Simulation summary

1. (010)-oriented β-Ga2O3 with a hydroxylated surface, 5.8 terminal and 5.8 bridge-bonded OH per nm², reaction O-GaCl2* + H2O → O-GaCl(OH)* + HCl (co-reactant's ligand exchange; following O-H* + GaCl3 → O-GaCl2* + HCl; the grafted Ga is bonded to one O and two OH of the surface), 1.37 nm² cell: HSE06-D3(BJ)//r2SCAN+rVV10 (remark: not checked against measurements) adsorption energy before reaction, E(adsorbed) − E(separated) -0.79 eV, energy of reaction between isolated reactants and isolated products 0.32 eV, reaction energy ΔE, separated reactants → adsorbed products (before desorption) -0.10 eV, E_des (product) 0.42 eV
2. non-crystalline HfO2 carrying 6.7 OH per nm² of surface, intact adsorbed thiophene, coverage 0.84 per nm²: r2SCAN on r2SCAN+rVV10 geometries (remark: one small patch, and a learned potential made the glass) E_vac(with adsorbate) − E_vac(without adsorbate) -0.05 eV
3. Pd2Si (space group P-62m), dissolved Nb, rich limits set by the pure elements or spontaneous vacancies, ignoring other compounds: optB86b-vdW on r2SCAN geometries (remark: the same calculation in r2SCAN missed its lab check) equilibrium activation energy for diffusion by the Pd vacancy mechanism, relative to its most stable site (Pd-rich limit) 4.27 eV, equilibrium activation energy Q for diffusion via Pd vacancies in the Si-rich limit, measured from its lowest-energy site 2.31 eV
4. amorphous indium-gallium oxide (1:2 In:Ga), O atom (bonded to 1 In and 2 Ga; 2.57 Å from the defect) at an O vacancy holding one H (charge -1; as H on metal; the missing O was bonded to 3 Ga; nearest metals Ga at 2.0 Å, Ga at 2.0 Å, Ga at 2.6 Å, In at 3.2 Å and Ga at 3.3 Å): HSE06 on r2SCAN geometries (remark: such values missed their lab check; a learned potential made the glass; metals trap two of the electrons, and in HSE06 such forms are almost never as stable as charge +1) ¹⁷O quadrupole coupling C_Q (eQV_zz/h) 5.62 MHz
5. clean Si(001)-2×1, band of the Si-Ge stretch of GeH3 bonded to Si (mixed with the motion of the slab's own bonds; one mode per cell) at the reacting site after the step GeH4(g) → GeH3* + H* (at the two atoms of one dimer (bare Si and bare Sn)), 2.4 nm² cell: DFT-PBEsol (remark: not checked against measurements; the product may have lower forms; less sure, as it couples to atoms that were held) per-cell infrared absorption intensity for light polarized normal to the surface 0.3 km/mol
6. α-cristobalite SiO2(101) with 4.9 ≡Si-OH per nm² (one OH per surface Si bearing it), etch step (*O)2(*S)SiF + HF(g) + NH3(g) → (*O)(*S)SiF2 + *OH + NH3(g) (HF breaking the Si-O back bond, with NH3 as the proton's relay; S in place of one of the site's O neighbours), 1.63 nm² cell: r2SCAN+rVV10 (remark: not checked against measurements; a better way to the gas may need less; the product is barely a minimum) reaction energy of the product desorption step 0.56 eV
7. polar orthorhombic (Pca21) HfO2 with Mg on 6.25% of the cation sites and Nb on 12.5% of the cation sites, stress-free, one quasi-random Hf26Nb4Mg2O64 cell: DFT-r2SCAN (remark: not checked against measurements) one third of the trace of the optical dielectric tensor 4.86
8. Ge(100)-(2×1), with one SH and one H on each dimer, and every SH on the same side of the row, band of the Mo-O stretch of O bonded to Mo (the lower in wavenumber of 2 such; one mode per cell) at the reacting site after the step S-H* + MoO2Cl2 → S-MoO2Cl* + HCl, 1.3 nm² cell: DFT-PBEsol (remark: not checked against measurements; the product may have lower forms) per-cell infrared absorption intensity for light polarized normal to the surface 15 km/mol